{"formula": "Mo4AlGeC2", "sg": "Amm2", "xc": "SOGGA11", "density of states within about 0.4 eV of the Fermi level [states/eV per atom]": 0.604}